P42/m PdS(110) on P42/mnm TiO2(110) | r2SCAN+rVV10 | ideal work of separation 0.338 J/m² | shortest distance across the interface 1.62 Å | interface dipole potential 0.941 eV
ZrNBr on GeS | r2SCAN+rVV10 | interlayer binding energy 14.8 meV/Å^2 | interlayer distance d 3.35 Å | interface dipole energy -0.118 eV